## hydroxylated bixbyite Y2O3(111), with 3.1 bridging OH per nm², surface Y atom (bonded to 5 O, and to Cl of the adsorbate; 1.5 Å below the adsorbate-free surface's top heavy atom; one of 3 alike) beside the adsorbed product of the step O-H* + TiCl4 → O-TiCl3* + HCl, coverage 0.52 per nm²
r2SCAN ΔSCF on r2SCAN+rVV10 geometries results
remark: its lab check passed, but had no case like this; the product may have lower forms; less sure for a transition metal in a compound
Y 3d5/2 binding energy shift relative to the substrate peak: 0.39 eV
Y 3d5/2 BE shift from the substrate line (initial-state part only): 0.42 eV
final-state (screening) contribution to the Y 3d5/2 binding energy shift from the substrate line: -0.03 eV